Calculated properties

Q: What does evGW0@r2SCAN give for a sheet of MgTe (R-3m) (1 layer)?
A: The calculated band gap is 5.24 eV.
In the lab, bulk MgTe (phase not stated) shows a band gap of 3.49 eV.

Q: What does DFT-r2SCAN give for tetragonal Zr2N2O(101) surface (I4/mmm, tetragonal) (3.8 Å film)?
A: The calculated band gap is 3.33 eV.

Q: What does DFT-r2SCAN give for orthorhombic KAgF3(001) surface (Pnma, orthorhombic) (12.0 Å film)?
A: The calculated band gap is 0.00 eV.

Q: What does HISS give for a slab cut parallel to the (001) plane of AuCuIn (about 14 Å thick (on the ordered crystal's own axes))?
A: The calculated band gap is 0.00 eV.

Q: What does mBJ give for IrBiS (P213)?
A: The calculated band gap is 1.05 eV.

Task: estimate the DFT-HSE06 result for Pd3Cd (Pm-3m).
Answer: calculated band gap 0.00 eV

Task: estimate the HSE06+D3(BJ) result for monoclinic Ta3Te5Se (Cm, monoclinic).
Answer: calculated band gap 0.00 eV

Q: What does DFT-HSE06 give for a slab cut parallel to the (110) plane of Ba4Mg5Y (about 12 Å thick (on the ordered crystal's own axes))?
A: The calculated band gap is 0.00 eV.